Computed values

Crystal, Space group, Case, Functional, Result
ordered In0.2Ga0.8P, Imm2, +4.5% uniaxial deformation along [100], GFN1-xTB (tight binding), "E_strain 12.99 meV per atom; σ (uniaxial, tension positive) 3.943 GPa"
ScGaAl2O6, R3, -, DFT-r2SCAN, calculated minimum direct band gap 5.390 eV